bare Cu(111) surface, reaction C2H5S* → C2H5* + S* at a full inhibitor layer of diethyl disulfide (bound by Et2S2 → 2 C2H5S*; 2.7 per nm²), 1.48 nm² cell by r2SCAN+rVV10 => q_B(reacting Cu, TS) from Bader charge analysis 0.25 e, q_B(reacting C, TS) from Bader charge analysis -0.14 e, q_B(reacting S, TS) from Bader charge analysis -0.57 e